First-principles data

(01-12) surface of α-AlF$_{3}$ at its hexacoordinate site, ligand transfer F* + Sn(acac)2 → acac* + SnF(acac), which hands acac to a top Al atom (originally bonded to 6 F), 1.92 nm² cell by HSE06-D3(BJ)//r2SCAN+rVV10 (remark: r2SCAN+rVV10 missed its lab check on barriers; a lower path may exist; the saddle may be that of another motion) → activation barrier (from an intermediate) 1.39 eV, transition-state energy (relative to the separated reactants) -1.27 eV, reverse barrier (from the adsorbed products) 2.43 eV
monoclinic hafnium(IV) oxide, Lu incorporated on the Hf sublattice adjacent to C incorporated on the O sublattice, charge +3, on the O site with 3 Hf at 2.04 to 2.14 Å by DFT (r2SCAN) → Bader charge of O (one atom 1.2 Å from the defect's centre) -1.36 e, Bader charge of O (one atom 2.0 Å from the defect's centre) -1.36 e, Bader charge of O (one atom 2.2 Å from the defect's centre) -1.35 e, Bader charge of Hf (one atom 2.6 Å from the defect's centre) 2.65 e, Bader charge of O (mean over 2 atoms 2.8 Å from the defect's centre) -1.34 e, Bader charge of Hf (one atom 2.9 Å from the defect's centre) 2.64 e
short-circuited Rh(110)/ZrO$_{2}$(100)/Rh(110) capacitor with a tetragonal (P42/nmc) film, 8 cation planes thick, clamped to the polar phase's lattice, pseudocubic indices, fourfold axis in the plane along the polar phase's long axis, fcc Rh strained to fit the film, abrupt single-domain model by PBEsol on r2SCAN+rVV10 geometries (remark: the same calculation in HSE06 missed its lab check) → electron barrier (mean of both interfaces) 1.50 eV, hole barrier (mean of both interfaces) 2.52 eV
interstitial Pt in amorphous Cu$_{50}$Zr$_{50}$, relaxed from the largest voids, mean over sites by DFT (r2SCAN) (remark: a learned potential made the glass) → Bader charge of Pt (at the easiest hop's saddle) -1.85 e, Bader volume of Pt (at the easiest hop's saddle) 24.3 Å³, magnetic moment of Pt (at the easiest hop's saddle) 0 μB, distance from Pt to its nearest atom (at the easiest hop's saddle) 2.52 Å